Crystal & Method & Shortest bond from adsorbate Ta to surface Al [Å] & Shortest bond from adsorbate Ta to surface Ta [Å] & Shortest bond from adsorbate Br to surface Al [Å] & Shortest bond from adsorbate C to surface Al [Å] & Longest Ta-Br bond length within the adsorbate [Å] & Ta-C bond length within the adsorbate [Å] \\
\hline
Ta(CH3C(CH2)CH3)Br4 adsorbed on the Al-terminated Al3Ta(110) surface & rev-vdW-DF2 & 2.81 & 3.00 & 2.43 & 2.06 & 2.79 & 2.40 \\